Computed values

HISS predicts that a vacant F site in fluorite CaF2 (net spin 0 μB at charge +1 and 1 μB at charge 0) (remark: such values missed their lab check) has a vertical defect-to-conduction-band transition energy, initial charge 0 of 4.03 eV, a classical (Franck-Condon) emission energy for radiative hole capture at charge 0 of 6.57 eV and a vertical photoionization energy for hole emission from charge state +1 of 10.58 eV. DD-r²SCAN gives a pair made of substitutional S on the N site and substitutional F on the N site in wurtzite GaN (P63mc) (net spin 0 μB at charge +3 and 1 μB at charge +2, in a metastable form at charge +3) (remark: one charge is never the lowest (negative U); the pair isn't bound at some charges; such values missed their lab check) a vertical defect-to-conduction-band transition energy, initial charge +2 of 2.93 eV and a classical (Franck-Condon) emission energy for radiative hole capture at charge +2 of 0.76 eV. HSE06 hybrid DFT predicts that substitutional W on the Hf site in o-HfO2 (Pca21) (net spin 1 μB at charge -5 and 0 μB at charge -6) (remark: one charge is never the lowest (negative U); the same atoms are lower as another defect; an unsure charge correction; such energies were too low in their lab check) has a vertical defect-to-conduction-band transition energy, initial charge -6 of 1.44 eV and a classical (Franck-Condon) emission energy for radiative hole capture at charge -6 of 4.65 eV.